## Sc4As3P (space group Pm-3m)
PET-OMAD-S (machine-learned potential) results
Hill shear modulus: 52.35 GPa
VRH-averaged elastic modulus E: 132.2 GPa
highest Γ-point phonon frequency of the simulation cell: 268.0 1/cm
ΔE_mix vs. Fm-3m ScAs and Fm-3m ScP: 7.120 meV/atom
Poisson's ratio (Hill): 0.263
longitudinal wave speed cL in a polycrystal: 5.909 km s⁻¹

## GaAl2P3 (space group I-4m2), +0.8% [001] uniaxial strain
DFT (PBEsol) results
average volume per atom: 20.4 A^3/atom